Calculations on Ga2FeSe4 in P-42m with DFT (r2SCAN) yield a cell volume per atom of 24 Å³ per atom.

Calculations on chalcopyrite AlAgTe2 with r2SCANh yield a ΔEf of -0.5 eV/atom.

With HSE06 with spin-orbit coupling where it matters, at 300 K, we obtain for Nb3Bi5O15 in Pnc2 a density of states effective mass for electrons mde with the HSE06 hybrid functional of 1.23 m0.

Calculations on Ti6ON5 in C2/m with r2SCAN+DMFT at 600 K with no U on the anions yield an optical spectral weight ratio SW_DMFT/SW_band (0.5 eV cutoff) of 93 %, a DMFT-calculated visible light transmission (VLT) through a 10 nm layer of 55.1 %, a DMFT solar absorptance of a flat metal surface of 27 %, a DMFT absorption coefficient at 633 nm of 67.6 per μm, a DMFT-calculated reflectivity R at λ = 633 nm of 77 % and a paramagnetic gap from the DMFT optics calculation of 0.0 eV.

With DFT (r2SCAN), we obtain for MoNb2Ti3 in C2/m a bulk modulus B0 of 147 GPa.

With r2SCAN+rVV10, we obtain for a (11-20) slab of ordered Mg0.8Hg0.2S in R3m a surface formation energy of 0.7 J m-2.

With B3LYP, we obtain for Y2ScN3 in C2/m a ΔEf of -1.9 eV/atom.

With r2SCAN+rVV10, we obtain for PdTeBr2 in P-1 a crystallographic density Dx of 6.10 g/cm^3, a formation energy ΔEcp relative to the most competing phases of -5 meV/atom and a cohesive energy of 2.90 eV/atom.

Calculations on Ir3GdB2 in P6/mmm with r2SCAN, with independent particles yield a k_film(193 nm) of 1.87 and a Re(ñ) of the film at 193 nm of 2.19.

With r2SCAN+D4, we obtain for BiGeTe3 in R-3 a ΔEf of -0.2 eV/atom.

With r2SCAN+rVV10, we obtain for a (0001) slab of BaSb2O6 in P-31m a surface formation energy of 1.0 J m-2.

Calculations on SnNi5As2 in Immm with DFT (r2SCAN) yield a total magnetic moment per atom of 0.0 μB per atom.

With DFT (r2SCAN), we obtain for a (210) slab of RhTiAs in Pnma an electron work function of 4.4 eV.

With DFT (r2SCAN), we obtain for Bi6In2Sr5 in Pbam a ΔEf of -0.9 eV/atom.

Calculations on Al4Au4Ba in I4/m with DFT (r2SCAN) yield a shear modulus G of 39 GPa and a Young's modulus of elasticity of 102 GPa.

With r2SCAN+rVV10, we obtain for a (010) slab of PON in Cc a valence band maximum below the vacuum level of 8.7 eV.

Calculations on Y2BeO4 in Pnma with hybrid DFT (HSE06) yield a κph(300 K) along a from HSE06 Boltzmann transport calculations of 3.58 W/(m·K), a lattice thermal conductivity κb at 300 K from HSE06 BTE calculations of 5.24 W/(m·K), a lattice part of the thermal conductivity parallel to c at 300 K (Boltzmann transport theory, HSE06 hybrid DFT) of 3.64 W/(m·K), a phonon mean free path at which the normalized cumulative κL reaches 0.5 (BTE with HSE06, T = 300 K) of 28.0 nm, an isotopically pure mean κL at 300 K (HSE06, BTE) of 4.16 W/(m·K) and a fraction of the scattering of heat-carrying phonons arising from four-phonon (4ph) processes in an HSE06 Boltzmann transport calculation at 300 K of 14.0 %.

With DFT (r2SCAN), we obtain for HgMg2Te3 in Cmc21 a cell volume per atom of 34 Å³ per atom.

With r2SCAN+U, we obtain for Ru2Ba3O9 in C2/c a total magnetic moment per atom of 0.0 μB per atom.

With r2SCAN+rVV10, we obtain for Sn2Cs2O3 in Pnma a bulk modulus B0 of 17 GPa.

Calculations on a (10-10) slab of Bi2Mn2Ba in P-3m1 with DFT (r2SCAN) yield a surface formation energy of 0.6 J m-2.

With DFT (r2SCAN), we obtain for PtY3 in Pnma a crystallographic density Dx of 6.83 g/cm^3, a formation energy ΔEcp relative to the most competing phases of -7 meV/atom, a cohesive energy of 5.27 eV/atom and a DOS(EF) of 0.98 per eV per atom.

With r2SCAN+rVV10, we obtain for Cs3Te2Se2 in P-1 a shear modulus G of 6 GPa and a Young's modulus of elasticity of 15 GPa.

With Boltzmann equation in r2SCAN, we obtain for CdBeGe2P4 in I-4 a wave-like tunneling fraction of the lattice thermal conductivity at 300 K from the Boltzmann transport equation with r2SCAN of 0.28 %, a highest-to-lowest directional ratio of lattice thermal conductivity κl at 300 K obtained by solving the BTE with r2SCAN force constants of 1.21, a minimum principal component of κph(300 K) from the BTE at the r²SCAN level of 17.60 W/(m·K), a mean fractional phonon linewidth at T = 300 K from r²SCAN Boltzmann transport calculations of 0.47 % and a BTE-calculated mean phonon thermal conductivity κph at 300 K using the r²SCAN functional of 20.09 W/(m·K).